Calculated properties

compound & space group & case & functional & remark & result \\
\hline
K2Ge2Cl3Br3 & P-4m2 & on the lattice of Rb2Ge2Cl3Br3 & DFT-PBEsol & - & ⟨dNN⟩ 2.849 Å; mean bond length between the K site and its 12 nearest neighbours 3.757 Å \\
Mg4ZnO5 & Immm & on the lattice of Mg4CdO5 & DFT (LDA) & - & ⟨dNN⟩ 2.133 Å; mean bond length between the Zn site and its 6 nearest neighbours 2.157 Å \\
CrI3 & - & 2D form & DFT-PBE & - & ⟨dNN⟩ 2.738 Å; thickness d from the bottommost to the topmost atom 3.127 Å; cell parameter a 7.006 Å; mean bond length between the I site and its 2 nearest neighbours 2.738 Å \\
MoTaS2Se2 & P-6m2 & on the lattice of MoReS2Se2 & PBE+D3(BJ) & - & ⟨dNN⟩ 2.480 Å; mean bond length between the Ta site and its 6 nearest neighbours 2.561 Å \\
Pt2GeSi & Pmm2, no. 25 & in the unit cell of Ni2GeSi & DFT-PBEsol & - & ⟨dNN⟩ 2.337 Å; mean bond length between the Pt site and its 10 nearest neighbours 2.536 Å \\
ZrAgSi2 & P4/nmm, no. 129 & under +5.4% shear between [110] and [001] & DFT-PBEsol & - & ⟨dNN⟩ 2.639 Å; smallest first-neighbour distance of zirconium 2.717 Å; longest center-to-vertex distance in the Zr coordination polyhedron 2.837 Å \\
GeSe & - & sheet, +2% biaxial strain in its plane & DFT-PBEsol & - & ⟨dNN⟩ 2.499 Å; thickness d from the bottommost to the topmost atom 2.608 Å; smallest first-neighbour distance of selenium 2.499 Å; longest center-to-vertex distance in the Se coordination polyhedron 3.100 Å \\
Cs3Bi & Fm-3m, no. 225 & in the unit cell of Rb3Bi & DFT-PBEsol & - & ⟨dNN⟩ 3.860 Å; mean bond length between the Cs site and its 8 nearest neighbours 3.860 Å \\
Y2Te2S & - & 2D form & DFT-PBE & - & ⟨dNN⟩ 2.959 Å; thickness d from the bottommost to the topmost atom 6.804 Å; cell parameter a 4.194 Å; mean bond length between the Y site and its 6 nearest neighbours 2.959 Å \\
Sn2Si3C5 & R3m, no. 160 & in the unit cell of Ge2Si3C5 & DFT-PBEsol & - & ⟨dNN⟩ 1.771 Å; mean distance between the Sn site and its first-shell neighbors 2.048 Å \\
Pb2Si2CGe3 & Amm2 & on the lattice of Sn2Si2CGe3 & DFT-PBEsol & - & ⟨dNN⟩ 2.271 Å; mean distance between the Pb site and its first-shell neighbors 2.682 Å \\
In2SbAsSeTe5 & Pm, no. 6 & (001) biaxial strain, ε∥ = +2%, ε⊥ = 0 & PBE+D3(BJ) & - & ⟨dNN⟩ 2.915 Å; smallest first-neighbour distance of tellurium 2.796 Å; longest center-to-vertex distance in the Te coordination polyhedron 3.132 Å \\
tetragonal Cu2CdGeSe4 & - & (110) biaxial strain, ε∥ = +1.5%, ε⊥ = 0 & DFT (r2SCAN) & - & ⟨dNN⟩ 2.461 Å; smallest first-neighbour distance of selenium 2.424 Å; longest center-to-vertex distance in the Se coordination polyhedron 2.695 Å \\
AuCu2Sn3 & Cm & +1.5% biaxial strain in the (001) plane, other dimensions held & DFT (r2SCAN) & - & ⟨dNN⟩ 2.637 Å; smallest first-neighbour distance of copper 2.521 Å; longest center-to-vertex distance in the Cu coordination polyhedron 2.897 Å \\
GeSb2Se2Te2 & - & 2D form, +1.5% uniaxial strain along the shortest lattice vector, other dimensions fixed & rVV10 & - & ⟨dNN⟩ 2.904 Å; thickness d from the bottommost to the topmost atom 10.95 Å; smallest first-neighbour distance of selenium 2.691 Å; longest center-to-vertex distance in the Se coordination polyhedron 2.876 Å \\
NbW3Se4Te4 & Pm & +4.5% shear strain between [010] and [100] & PBE+D3(BJ) & - & ⟨dNN⟩ 2.603 Å; smallest first-neighbour distance of tellurium 2.708 Å; longest center-to-vertex distance in the Te coordination polyhedron 2.776 Å \\
VCr3B3C & Amm2, no. 38 & (001) biaxial strain, ε∥ = +1.6%, ε⊥ = 0 & DFT-PBEsol & - & ⟨dNN⟩ 1.956 Å; smallest first-neighbour distance of vanadium 2.178 Å; longest center-to-vertex distance in the V coordination polyhedron 2.278 Å \\
V5MoN6 & P-6m2, no. 187 & in the unit cell of Nb5MoN6 & DFT (r2SCAN) & - & ⟨dNN⟩ 2.195 Å; mean bond length between the V site and its 6 nearest neighbours 2.221 Å \\
Cd3SSeTe & P3m1, no. 156 & (11-20) biaxial strain, ε∥ = -3%, ε⊥ = 0 & DFT-PBEsol & - & ⟨dNN⟩ 2.560 Å; smallest first-neighbour distance of selenium 2.568 Å; longest center-to-vertex distance in the Se coordination polyhedron 2.595 Å \\
Mn2NiCdSb2 & R3m & -3% biaxial strain in the (10-10) plane, other dimensions held & DFT-PBEsol & - & ⟨dNN⟩ 2.527 Å; smallest first-neighbour distance of antimony 2.442 Å; longest center-to-vertex distance in the Sb coordination polyhedron 2.899 Å \\
BaSb2 & P21/m, no. 11 & uniaxial ε_[010] = +3%, ε⊥ = 0 & DFT-PBE & - & ⟨dNN⟩ 3.170 Å; smallest first-neighbour distance of barium 3.564 Å; longest center-to-vertex distance in the Ba coordination polyhedron 4.594 Å \\
cubic Co3O4 & - & (111) biaxial strain, ε∥ = -2.25%, ε⊥ = 0 & DFT-PBEsol & not the ground state & ⟨dNN⟩ 1.865 Å; smallest first-neighbour distance of cobalt 1.861 Å; longest center-to-vertex distance in the Co coordination polyhedron 1.881 Å \\
PbSiS4 & P-4m2, no. 115 & in the unit cell of GeSiS4 & PBE+D3(BJ) & - & ⟨dNN⟩ 2.310 Å; mean bond length between the Pb site and its 4 nearest neighbours 2.454 Å \\
SiGe2N4 & I-42d, no. 122 & (001) biaxial strain, ε∥ = -1.5%, ε⊥ = 0 & DFT-PBEsol & - & ⟨dNN⟩ 1.759 Å; smallest first-neighbour distance of nitrogen 1.730 Å; longest center-to-vertex distance in the N coordination polyhedron 1.832 Å \\
Hf3Al3C5 & P63/mmc, no. 194 & (0001) biaxial strain, ε∥ = +2%, ε⊥ = 0 & DFT (r2SCAN) & - & ⟨dNN⟩ 2.153 Å; smallest first-neighbour distance of carbon 1.954 Å; longest center-to-vertex distance in the C coordination polyhedron 2.382 Å \\
ZnWF6 & R-3 & on the lattice of MnWF6 & DFT-PBE & - & ⟨dNN⟩ 1.999 Å; mean bond length between the Zn site and its 6 nearest neighbours 2.060 Å \\
BaPbTi2O6 & P4/mmm, no. 123 & in the unit cell of SrPbTi2O6 & DFT-PBEsol & - & ⟨dNN⟩ 2.117 Å; mean bond length between the Ba site and its 12 nearest neighbours 2.771 Å \\
W2Se3S & - & sheet, +1.2% biaxial strain in its plane & DFT-PBE & - & ⟨dNN⟩ 2.491 Å; thickness d from the bottommost to the topmost atom 3.386 Å; smallest first-neighbour distance of tungsten 2.424 Å; longest center-to-vertex distance in the W coordination polyhedron 2.567 Å \\
TiSnS2Se2 & P2/m, no. 10 & (100) biaxial strain, ε∥ = -3%, ε⊥ = 0 & PBE+D3(BJ) & - & ⟨dNN⟩ 2.486 Å; smallest first-neighbour distance of tin 2.538 Å; longest center-to-vertex distance in the Sn coordination polyhedron 2.686 Å \\
Re2Se3S & - & 2D form, -0.75% equibiaxial in-plane strain & DFT-PBEsol & - & ⟨dNN⟩ 2.420 Å; thickness d from the bottommost to the topmost atom 3.623 Å; smallest first-neighbour distance of selenium 2.427 Å; longest center-to-vertex distance in the Se coordination polyhedron 2.607 Å \\
CdMnTe2 & Pmmm, no. 47 & under +3.6% shear between [010] and [100] & DFT-PBEsol & - & ⟨dNN⟩ 2.862 Å; smallest first-neighbour distance of tellurium 2.862 Å; longest center-to-vertex distance in the Te coordination polyhedron 2.967 Å \\
TiYAl2O6 & P4/mmm, no. 123 & in the unit cell of LuYAl2O6 & DFT-PBEsol & - & ⟨dNN⟩ 1.975 Å; mean bond length between the Ti site and its 12 nearest neighbours 2.574 Å \\